DFT results

BaPd3Ga2 (space group P6/mmm)
functional: r²SCAN
ΔE_f: -0.77 eV/atom

CaO2 (calcium peroxide) (space group Pnma), start: HSE06
functional: derived from G0W0 from HSE06
ΔE_g (G₀W₀ − HSE06): 1.72 eV

CsNaPb2Se3 (space group P-1)
functional: r2SCAN+rVV10
ΔE_f: -0.93 eV/atom

CoSO4 (cobalt(II) sulfate) (space group I-4)
functional: PBEsol+U+V (U and V by linear response)
maximum local magnetic moment (PBEsol+U+V): 2.54 Bohr magnetons